Calculated properties

When WHo₂Ba₃O₉ (P-3m1) is calculated with HSE06 (remark: 4f levels left out), the computed smallest direct gap is 3.94 eV, the bandgap calculated with spin–orbit coupling (SOC) is 3.78 eV and the computed lowest direct energy gap with spin–orbit effects is 3.85 eV.
When C₁₂H₁₁CdN₅O₆ (P-1) is calculated with HSE06, the computed smallest direct gap is 4.47 eV and the bandgap calculated with spin–orbit coupling (SOC) is 4.47 eV.